First-principles data

crystal & space group & method & remark & highest Γ-point phonon frequency [cm⁻¹] \\
\hline
ZnSeO3 & Pnma & DFT-r2SCAN & without LO-TO splitting & 785 \\